Task: estimate the ωB97X-D3(BJ) result for gaseous AlCl2(NH3)⁻ (singlet, in loosely held pieces, anion of: amminedichloroaluminium).
Answer: minimum Al-Cl distance 2.280 Å and Al–N interatomic distance 4.607 Å

Q: What does PBE0-D3(BJ) give for gaseous AlCl3(SMe2)?
A: The d_min(Al-Cl), central atom to ligand is 2.107 Å, the longest Al-Cl bond length, centre to ligand is 2.119 Å, the Al-S bond distance, center to ligand is 2.384 Å, the IAO net atomic charge on the central aluminum atom is 0.87 e and the Bader charge of the central Al atom is 2.41 e.